| Crystal | Space group | Case | Method | Remark | Result | experimental value |
|---|---|---|---|---|---|---|
| Pd3As | I-4 | - | DFT (r2SCAN) | - | density 10.69 g/cc; formation energy ΔEcp relative to the most competing phases -23 meV atom⁻¹; cohesive energy Ec 4.16 eV atom⁻¹; density of states at the Fermi level 0.38 per eV per atom | density 10.88 g/cm³ (Fe3P type) |
| BaCa2Sn2O7 | Cmc21 | - | hybrid DFT (HSE06) | - | computed E_gap 3.67 eV | - |
| K3Eu(PO4)2 | P21/m | - | DFT (r2SCAN) | - | elongation ratio of the Wulff shape 1.09; equilibrium morphology flatness 1.55; surface area fraction of the dominant form on the equilibrium crystal shape 39 %; Wulff-averaged surface energy 0.52 J/m2; ΔEf (5 nm particle) -2.633 eV atom⁻¹; Wulff crystal sphericity 0.85 | - |
| Ba2HfO4 | I4/mmm | - | DFT (r2SCAN) | - | self-trapped hole level depth 1.42 eV; EST (hole) 0.452 eV | - |
| ordered Sn0.125Ge0.875Te | R3m | interstitial Co atom (Co_i) | the study of a defect (r2SCAN+rVV10, against HSE06's band edges) | - | defect formation energy at mid-gap under the most favorable growth conditions 1.64 eV; formation energy of the interstitial with the Fermi level at midgap, referenced to the pure element 1.18 eV | - |
| Al4C2SeS | I-4 | - | derived from HSE06, and from the study of doping limits (r2SCAN, against HSE06's band edges) | - | width of the Fermi-level window between the doping limits 2.04 eV | - |
| MnIrAl2 | P4/mmm | (110) face, slab: large | DFT (r2SCAN) | - | r²SCAN ΔE_ads(F) -1.443 eV | - |
| ordered Mg0.2Zn0.8O | P3m1 | - | DD-RSH-CAM with spin-orbit coupling | - | computed E_gap 4.33 eV | Mg0.2Zn0.8O (alloy, wurtzite, P63mc): optical gap 3.75 eV (film, 300 K, nominal composition, Mg fraction 0.1725 by EDX, Tauc plot of absorption) |
| Hf6N | P-31c | (11-22) surface | DFT (r2SCAN) | - | workfunction 3.89 eV | - |
| Li6Nb2O7 | P-1 | - | the study of doping limits (r2SCAN, against HSE06's band edges) | - | depth of the n-type pinning level below the bottom of the conduction band 0.57 eV; p-type pinning energy relative to the VBM 0.73 eV | - |
| ScHf3N4 | Pm-3m | face: (1 1 1) | DFT (r2SCAN) | - | γ_(111) for the most stable termination 2.52 J/m2; work function of the most stable (111) termination 1.65 eV | - |
| Ho3ScO6 | R-3 | - | hybrid DFT (HSE06) | without LO-TO splitting | highest optical phonon frequency at Γ 649 cm-1 | - |
| BiScS3 | R3c | - | r2SCAN+rVV10 | - | density 4.91 g/cc; formation energy ΔEcp relative to the most competing phases 40 meV atom⁻¹; cohesive energy Ec 4.47 eV atom⁻¹ | - |
| 6H-Ba3ZnSb2O9 | - | - | DFT (r2SCAN) | - | formation energy -2.32 eV atom⁻¹ | - |
| Sr2MgH6 | P-3m1 | - | DFT (r2SCAN) | - | mean atomic volume 12.1 Å^3/atom | - |
| Bi8Se3 | R-3m | neutral Bi vacancy (V_Bi) | r2SCAN+rVV10 | - | vacancy-induced change in total magnetic moment 0.00 μB | - |